orthorhombic SnTi₂O₅(001) surface in Pmmn | r²SCAN | surface energy: 0.49 J m⁻²
tetragonal Ni₂B(312) surface in I4/mcm, nonmagnetic calculation | r²SCAN | surface energy: 2.53 J m⁻²
Ti3NbAl2 in P-3m1, (02-21) surface | r²SCAN | surface energy: 2.33 J m⁻²
monoclinic Sr₃In₂As₄O₁₆(010) surface in P2₁/c | r²SCAN | surface energy: 0.75 J m⁻²
cubic ordered Ga₀.₈₇₅Al₀.₁₂₅P(311) surface in F4̄3m | r²SCAN | surface energy: 1.16 J m⁻²
tetragonal InMgSc₃(103) surface in I4mm | r²SCAN+rVV10 | surface energy: 1.41 J m⁻²
HfNb2C2 in Immm, (001) surface | r²SCAN | surface energy: 2.91 J m⁻²
orthorhombic KGe₃AsP₂(010) surface in Pmc2₁ | r²SCAN+rVV10 | surface energy: 0.35 J m⁻²
monoclinic Bi₂K₃I₆Br₃(112) surface in P2₁/c | r²SCAN+rVV10 | surface energy: 0.21 J m⁻²
hexagonal Zr₃SiN₂(101̄0) surface in P6₃/mmc | r²SCAN | surface energy: 1.61 J m⁻²
tetragonal Zn₄Pt₂U(100) surface in P4₂/mnm | r²SCAN | surface energy: 1.26 J m⁻²
hexagonal Dy₂O₃(011̄1) surface | r²SCAN | surface energy: 1.08 J m⁻²